[PBE] YGa3O6 in R3, -3% biaxial strain in the (0001) plane: strain perpendicular to the (0001) plane = 2.520 %
[PBEsol] TaNbC2 in P-6, -1.6% biaxial strain in the (0001) plane: strain perpendicular to the (0001) plane = 1.171 %
[PBE] CrTiHfN₃ in P3m1, No. 156, -1% (0001) biaxial strain: strain perpendicular to the (0001) plane = 0.875 %
[PBEsol] Ge₉Si₅ in R3m, No. 160, +1.6% (0001) biaxial strain: strain perpendicular to the (0001) plane = -0.599 %
[PBEsol] ordered Hf₀.₅Zr₀.₅ in P6̄m2, No. 187, +1% (0001) biaxial strain: strain perpendicular to the (0001) plane = -0.771 %
[PBE] Ti₃Bi in P6₃/mmc, No. 194, -1% (0001) biaxial strain: strain perpendicular to the (0001) plane = 0.823 %
[PBEsol] Mo2CoNiSi2 in R-3m, -1% biaxial strain in the (0001) plane: strain perpendicular to the (0001) plane = 1.339 %
[PBE+D3(BJ)] ordered ScTe₀.₅Se₀.₅ in P3m1, No. 156, +0.8% (0001) biaxial strain: strain perpendicular to the (0001) plane = -0.670 %